{"compound": "La2ScInO6", "space_group": "P21/c, monoclinic", "system": "(010)-oriented surface, 8.8 Å thick film", "method": "r2SCAN+rVV10", "EA [eV]": 2.71}
{"compound": "MgSnO2", "space_group": "Pm, monoclinic", "system": "neutral vacancy on the magnesium sublattice (site 2 of 3), 24-atom supercell, elemental reference states", "method": "PBEsol+D3(BJ)", "remark": "doubtful: it includes the strain energy of another functional's geometry", "formation energy [eV]": 5.00}
{"compound": "Zn3S2Se", "space_group": "I-4m2, tetragonal", "system": "neutral sulfur self-interstitial, (001) biaxial strain ε = -1.5%, 30-atom cell, relative to the pure elements", "method": "LDA", "remark": "doubtful: it includes the strain energy of another functional's geometry", "formation energy [eV]": 1.80}
{"compound": "WMo2Ge6", "space_group": "C2/m, monoclinic", "method": "PBEsol", "density of states within about 0.4 eV of the Fermi energy [states/eV per atom]": 0.254}
{"compound": "KCuH3", "space_group": "I4/mcm, tetragonal", "system": "yttrium atom occupying a potassium lattice site, 1/8 substitution", "method": "LDA", "remark": "doubtful: it includes the strain energy of another functional's geometry", "ΔE_sub [eV]": -2.60}
{"compound": "CaCuP", "space_group": "P63/mmc, hexagonal", "method": "rSCAN", "remark": "doubtful", "density of states within about 0.4 eV of the Fermi energy [states/eV per atom]": 0.081}
{"compound": "MnNiTiO4", "space_group": "Imma, orthorhombic", "method": "rigid-ion Morse (force field)", "remark": "not the ground state", "bulk elastic modulus [GPa]": 151}
{"compound": "GeSi3", "space_group": "R3m", "system": "(11-20) surface, 15.5 Å film, hydrogen-capped", "method": "HSE06@PBE", "calculated band gap [eV]": 1.44}